Calculations on the second transition state in the aqueous cleavage of the Si-O bond of SiH(GeH3)2-OH (a cluster model of SiGe) by OH⁻ (3 further explicit waters, etchant at 1 mol/L, associative path; at this point: Si-O breaks and H transfer) with B3LYP-D4/C-PCM yield a r(Si–O_leaving) of 2.576 Å and an imaginary frequency (absolute value) of 71 cm-1.
With B3LYP-D4/C-PCM, we obtain for the second transition state in the aqueous cleavage of the Si-O bond of Si(CH3)(OH)2-OSiH3 (a cluster model of a low-k organosilicate) by water (helped by acetic acid) (3 further explicit waters, etchant at 1 mol/L, associative path; at this point: Si-O breaks and 2 H transfers) a r(Si–O_leaving) of 1.937 Å and an imaginary frequency (absolute value) of 391 cm-1.
With B3LYP-D4/C-PCM, we obtain for the first transition state in the aqueous cleavage of the Si-O bond of SiF3-OAl(OH)3⁻ (a cluster model of a silicate of Al) by H3PO4 (3 further explicit waters, etchant at 1 mol/L, associative path; at this point: Si-O forms) a r(Si–O_leaving) of 1.572 Å, an imaginary frequency (absolute value) of 181 cm-1, a Si-O distance (forming bond) of 2.227 Å and an angle between the forming bond and the leaving-group bond of 88 °.
Calculations on the fourth transition state in the aqueous cleavage of the Si-O bond of Si(NH2)3-OSiH3 (a cluster model of silicon oxynitride) by H2PO4⁻ (3 further explicit waters, etchant at 1 mol/L, associative path; at this point: Si-O forms) with B3LYP-D4/C-PCM yield a r(Si–O_leaving) of 1.646 Å, an imaginary frequency (absolute value) of 125 cm-1, a Si-O distance (forming bond) of 2.741 Å and an angle between the forming bond and the leaving-group bond of 168 °.